Calculated properties

When tellurium trioxide (TeO3) [No. 167] is calculated with DFT-PBE, the bulk modulus is 91 GPa.

We ran r²SCAN+rVV10 on RhPtAg2Cd4 [P4/mmm] and found that its bulk modulus is 119 GPa.

When NaGaTe2 [I4/mcm] is calculated with r²SCAN+rVV10, the bulk modulus is 27 GPa.

We ran DFT-r2SCAN on half-Heusler HfPdSn [No. 216] and found that its bulk modulus is 135 GPa.

When Nb4SiTe2S2 [No. 139] is calculated with r²SCAN+rVV10, the bulk modulus is 59 GPa.

When LiTaS2 [No. 11] is calculated with DFT-r2SCAN, the bulk modulus is 82 GPa.

When ScPd2Si2 [No. 139] is calculated with DFT-r2SCAN, the bulk modulus is 148 GPa.

When LiRuRhSb [No. 129] (spin-paired calculation) is calculated with DFT-r2SCAN, the bulk modulus is 173 GPa.

When TaReCo2B2 [Pmn21] (no spin) is calculated with DFT-r2SCAN, the bulk modulus is 340 GPa.

When Gd2Al3Si [No. 166] is calculated with DFT-r2SCAN, the bulk modulus is 87 GPa.

When CmHf2Ta2C5 [No. 12] is calculated with DFT-r2SCAN, the bulk modulus is 242 GPa.

When GdYB4C4 [I422] is calculated with DFT-r2SCAN, the bulk modulus is 182 GPa.

When Ta4ReSb4 [No. 87] is calculated with DFT-r2SCAN, the bulk modulus is 70 GPa.

When Ti2CoB2 [No. 65] is calculated with DFT-r2SCAN, the bulk modulus is 209 GPa.

We ran DFT-PBE on EuMoN3 [No. 221] and found that its bulk modulus is 210 GPa.

We ran r²SCAN+U on Ca3Mn2Si3O12 [No. 88] and found that its bulk modulus is 149 GPa.

When ordered Hg0.5Cd0.5S [No. 122] is calculated with r²SCAN+rVV10, the bulk modulus is 62 GPa.

We ran DFT-r2SCAN on Hf2Zr2In [No. 65] and found that its bulk modulus is 102 GPa.

We ran r²SCAN+rVV10 on Tl4TiTe4 [No. 14] and found that its bulk modulus is 20 GPa.

We ran DFT-PBE on V2Mo3C5 [No. 194] and found that its bulk modulus is 331 GPa.

When LaSnF7 [No. 59] is calculated with r²SCAN+rVV10, the bulk modulus is 43 GPa.

When half-Heusler YNiBi is calculated with r²SCAN+rVV10, the bulk modulus is 91 GPa.

We ran DFT-r2SCAN on LuCo2Be3 [P6/mmm] and found that its bulk modulus is 127 GPa.

When GdLuOsPt [F-43m] is calculated with DFT-r2SCAN, the bulk modulus is 136 GPa.

When MnZn2As2 [No. 164] is calculated with DFT-r2SCAN, the bulk modulus is 73 GPa.

When Ca3NF3 [Pm-3m] is calculated with DFT-r2SCAN, the bulk modulus is 82 GPa.

We ran DFT-r2SCAN on Li3BiS3 [No. 161] and found that its bulk modulus is 31 GPa.

When Ta2TcRu [Fm-3m] is calculated with DFT-r2SCAN, the bulk modulus is 274 GPa.

When BaGe7P12 [No. 148] is calculated with r²SCAN+rVV10, the bulk modulus is 52 GPa.

We ran r²SCAN+rVV10 on Be2(BO3)Br [No. 5] and found that its bulk modulus is 72 GPa.

We ran r²SCAN+rVV10 on ScInSe3 [No. 160] and found that its bulk modulus is 37 GPa.

We ran DFT-r2SCAN on EuIr5 [No. 191] and found that its bulk modulus is 235 GPa.